{"formula": "gas-phase reaction BCl2(dmae) → BCl2 + dmae", "case": "dmae: 2-dimethylaminoethoxo", "xc": "a collision-limit estimate on r2SCAN-D4//PBE0-D3(BJ)", "remark": "not checked against measurements", "log10 of an upper bound on the high-pressure rate constant in s⁻¹ at 200 °C": -40.2, "log10 of an upper bound on the high-pressure rate constant in s⁻¹ at 300 °C": -29.5, "log10 of an upper bound on the high-pressure rate constant in s⁻¹ at 400 °C": -22.0}
{"formula": "gas-phase reaction PMe2(NHMe) → PMe2 + NHMe", "xc": "a collision-limit estimate on PBE0-D3(BJ)", "remark": "not checked against measurements", "log10 of an upper bound on the high-pressure rate constant in s⁻¹ at 200 °C": -14.0, "log10 of an upper bound on the high-pressure rate constant in s⁻¹ at 300 °C": -8.3, "log10 of an upper bound on the high-pressure rate constant in s⁻¹ at 400 °C": -4.2}